PBEsol predicts that GaAlAs2 (space group R3m) (-2.4% biaxial strain in the (0001) plane, other dimensions held) has an energy relative to the unstrained cell of 15.70 meV/atom and a mean in-plane stress, positive in tension of -4.747 GPa.
PBEsol gives Pt$_4$IrAl$_3$ (space group P3m1, #156) a volume of 14.6 Å³/atom.